Simulation summary

According to DD-PBE0, monoclinic CaRuCdH6 (Cm, monoclinic) (constrained to the BaRuCdH6 lattice) has a calculated Eg of 3.2 eV.

At the HSEsol level, ScGaAl2N4 (Cmmm) (at 4 GPa) shows a calculated Eg of 3.4 eV.

At the GGA-PBEsol level, trigonal Mg2ZnAs2 (P3m1, trigonal) (-2.25% biaxial strain in (0001), no Poisson relaxation) shows a calculated Eg of 0.5 eV.

At the GGA-PBEsol level, monoclinic Na2Ag2ThS4 (C2/m, monoclinic) shows a calculated Eg of 1.5 eV.

At the HSE level, tetragonal RbN3 (rubidium azide) (P4/mmm, tetragonal) shows a calculated Eg of 5.1 eV.

According to HSE, tetragonal BaZnGeSi2 (I-4m2, tetragonal) has a calculated Eg of 0.0 eV.

According to HSE, orthorhombic Ga2Al2PSb3 (Amm2, orthorhombic) has a calculated Eg of 0.3 eV.

According to HSE, tetragonal Cs2CaBr2I2 (I4/mmm, tetragonal) has a calculated Eg of 5.2 eV.

At the GGA-PBEsol level, ErPt5 (P6/mmm) shows a calculated Eg of 0.0 eV.

At the GW (G0W0@LDA) level, orthorhombic NOF (nitrosyl fluoride) (P2_12_12_1, orthorhombic) shows a calculated Eg of 5.5 eV.

At the HSE level, monoclinic ScTaO4 (scandium tantalate) (P2/c, monoclinic) (constrained to the ScBiO4 lattice) shows a calculated Eg of 5.4 eV.

According to r²SCAN, In2AlGaSbAs3 (Cm) has a calculated Eg of 0.5 eV.

According to vdW-DF-cx, InSbTe3 (R3m) (+4.5% shear strain between [1-100] and [0001]) has a calculated Eg of 0.0 eV.

At the HSE level, orthorhombic FeB (iron monoboride) (Cmcm, orthorhombic) ((001) in-plane biaxial strain of +1.2%) shows a calculated Eg of 0.0 eV. Measurements on unstrained FeB (Pnma) find a band gap of 0 eV (a metal, no gap).

According to WC, half-Heusler HfCoBi (F-43m) has a calculated Eg of 1.1 eV.

According to DD-RSH-CAM, monoclinic SrThBr6 (C2/m, monoclinic) has a calculated Eg of 6.5 eV.

According to DD-PBE0, monoclinic YScIn2N4 (C2/m, monoclinic) (+2.4% biaxial strain in (001), no Poisson relaxation) has a calculated Eg of 2.2 eV.

At the GGA-PBEsol level, cubic ScPdCuZn (F-43m, cubic) shows a calculated Eg of 0.0 eV.

According to GGA-PBEsol, tetragonal InAl2BN4 (P-42m, tetragonal) (+3% biaxial strain in (001), no Poisson relaxation) has a calculated Eg of 1.6 eV.

At the HSE12s level, orthorhombic Pt2Au (Immm, orthorhombic) shows a calculated Eg of 0.0 eV.

At the r²SCANh level, Cu2ZnIn2Se5 (Cm) shows a calculated Eg of 0.6 eV.

At the HSE level, orthorhombic ordered Mg0.75Zn0.25Te (Pmm2, orthorhombic) shows a calculated Eg of 2.8 eV.

According to r²SCAN, cubic ordered Ti0.5Hf0.5Cr2 (F-43m, cubic) has a calculated Eg of 0.0 eV.

At the DD-RSH-CAM level, cubic TiPtSi (F-43m, cubic) ((110) in-plane biaxial strain of +2%) shows a calculated Eg of 1.3 eV.